r2SCAN+rVV10 predicts that Ba₃Ge₂P₄ [C2/c] has a volume of 29 Å³ per atom. r2SCAN+U+rVV10 predicts that K₂PbCrCl₆ [P1̄] has a volume of 28 Å³ per atom.